Simulation summary

* the reaction SiO* → O* + Si* on Rh(211): harmonic transition-state theory on r2SCAN+rVV10//rev-vdW-DF2 (remark: the same calculation in rev-vdW-DF2 missed its lab check on barriers; the slab's lower magnetic state isn't used) log10 k_fwd (s⁻¹) at 200 °C -3.7, log10 k_fwd (s⁻¹) at 300 °C -0.8, log10 k_fwd (s⁻¹) at 400 °C 1.2, 300 °C reverse rate constant per site at unit coverages, log10(k/s⁻¹) 2.2, log10 of the reactive sticking probability at 300 °C 0.0
* gaseous AlMe2(CH2tBu), name: dimethyl(neopentyl)aluminium: binary-encounter-Bethe (BEB) theory on Hartree-Fock orbitals with an ωB97M-V threshold (remark: not checked against measurements) total electron-impact ionization cross section at 70 eV 22.4 Å², total electron-impact ionization cross section at 100 eV 21.6 Å², total electron-impact ionization cross section at 200 eV 16.9 Å², total electron-impact ionization cross section at 500 eV 9.74 Å², total electron-impact ionization cross section at 1000 eV 5.86 Å²
* amorphous In-Ga-Zn-O (In:Ga:Zn = 1:2:1), O atom (bonded to 1 In, 1 Ga and 2 Zn at 1.86 to 2.49 Å), defect-free quenched configuration #1: r2SCAN with semicore states (remark: such values missed their lab check; a learned potential made the glass) ¹⁷O QCC (C_Q) -4.14 MHz
* the gas-phase dissociative ionization e⁻ + RhCp(C2Me2)(CO) → RhCp(CO) + MeC≡CMe⁺ + 2 e⁻, C2Me2: 2-butyne: B2GP-PLYP-D3(BJ)//ωB97X-D3(BJ) (remark: not checked against measurements; a ground state's spin is unsure) thermodynamic threshold (T = 0 K) 11.43 eV